Computed values

We ran DFT (r2SCAN) on Ti9Ge7 (#121) and found that its energy of formation is -0.64 eV per atom.